First-principles data

[DFT-PBEsol] ordered Ga0.5Al0.5P0.75Sb0.25 [#160]: lowest optical phonon at the zone centre (negative if imaginary) = 44.64 cm⁻¹
[PET-OMat-S (machine-learned potential)] LaPt2GeSb [#129]: lowest optical phonon at the zone centre (negative if imaginary) = -37.16 cm⁻¹
[MACE-MPA-0 (machine-learned potential)] Sc3Fe2Cu [#123]: lowest optical phonon at the zone centre (negative if imaginary) = 74.97 cm⁻¹
[MACE-MPA-0 (machine-learned potential)] CuAs3O8 [#12]: lowest optical phonon at the zone centre (negative if imaginary) = 50.79 cm⁻¹
[DFT-PBEsol] Mg3Ag4Al [#139]: lowest optical phonon at the zone centre (negative if imaginary) = 57.94 cm⁻¹
[MACE-MPA-0 (machine-learned potential)] NbWCr2 [#225]: lowest optical phonon at the zone centre (negative if imaginary) = 183.7 cm⁻¹
[SevenNet-0 (machine-learned potential)] Zr6Ge2N [#162]: lowest optical phonon at the zone centre (negative if imaginary) = -69.21 cm⁻¹
[vdW-DF3-opt2] gray As [R-3m], +2% uniaxial strain along [1-100], other dimensions held: lowest optical phonon at the zone centre (negative if imaginary) = 163.6 cm⁻¹
[PET-OMat-S (machine-learned potential)] V2PdAu [#123]: lowest optical phonon at the zone centre (negative if imaginary) = 65.46 cm⁻¹
[DFT-r2SCAN] Ba2TlPCl2 [#187], under uniaxial strain of -1.5% in the [1-100] direction: lowest optical phonon at the zone centre (negative if imaginary) = 26.27 cm⁻¹
[SevenNet-0+D3(BJ) (machine-learned potential)] C12H12S4 [#14], 4 GPa: lowest optical phonon at the zone centre (negative if imaginary) = 22.92 cm⁻¹
[SevenNet-l3i5 (machine-learned potential)] Sc5Hf3As8 [#166]: lowest optical phonon at the zone centre (negative if imaginary) = -39.57 cm⁻¹